DFT results

According to HSE06, As on Cd's site in wurtzite CdSe (P63mc) has a r_min(As–Se), charge state q = +2 of 2.48 Å, an As dopant offset from the lattice site at q = +2 of 0.01 Å, a r_min(As–Se), charge state q = +1 of 2.57 Å and an As dopant offset from the lattice site at q = +1 of 0.03 Å.